Computed values

We ran optB86b-vdW on rock salt cesium hydride (Fm-3m) and found that its elastic constant C33 is 28.5 GPa, its elastic constant C44 is 5.0 GPa and its elastic constant C66 is 5.0 GPa.